aqueous-phase oxidation of SiH(SiH3)F-SiH3 (a model cluster for silicon) by HO2⁻ at the Si-Si bond, 3 extra explicit H2O, [etchant] = 1 M, multistep oxidation pathway
functional: PBE0-D3(BJ)/SMD//B3LYP-D4
remark: this method missed its lab check
Gibbs free energy of association of the separated reactants into the reactant complex at 25 °C: 15.6 kJ/mol
Gibbs energy change from the separated reactants to the first intermediate (adduct) at 25 °C: 17.4 kJ/mol
Gibbs energy of the second transition state relative to the separated reactants (Si-O forms and Si-O breaks, 25 °C): 22.1 kJ/mol
Gibbs energy of the second intermediate relative to the separated reactants (with the bond whole, 25 °C): 2.9 kJ/mol
Gibbs energy of the third transition state relative to the separated reactants (Si-O forms and Si-O breaks, 25 °C): 24.4 kJ/mol
Gibbs energy of the third reaction intermediate (adduct) minus the summed Gibbs energies of the individual reactants at 25 °C: -28.4 kJ/mol

the aqueous cleavage of the In-O bond of InF2(H2O)-OIn(OH)2(H2O) (a cluster model of In2O3) by HF2⁻, 3 further explicit waters, etchant at 1 mol/L, a path on which the metal first binds the new group
functional: ωB97M-V/C-PCM//B3LYP-D4
remark: this method missed its lab check; includes the metal's uptake of water; the metal may hold too few waters; forms with a further bridge, which can be much lower, were left out
Gibbs free energy of association of the separated reactants into the reactant complex at 25 °C: -78.4 kJ/mol
first transition-state free energy referenced to the reactants at infinite separation (indium–fluorine bond formation, 25 °C): -67.7 kJ/mol
relative free energy ΔG of IM1 at 25 °C (bond still intact, new ligand other than water at the metal centre, separated reactants taken as zero): -128.1 kJ/mol
Gibbs energy at 25 °C of the second transition state, where the indium–fluorine bond forms, referenced to infinitely separated reactants: -77.1 kJ/mol
relative Gibbs energy ΔG of INT2 (bond uncleaved, incoming non-water group bound to the metal, 25 °C, separated reactants as zero): -136.8 kJ/mol
Gibbs free energy change from the isolated reactants to transition state 3 (indium–oxygen bond scission) at 25 °C: -82.5 kJ/mol